C-type Sc₂O₃, interstitial N atom by r2SCAN (remark: the guest may have taken a host atom's site) → distance from the N atom to its nearest neighbour, Sc (charge -3) 1.99 Å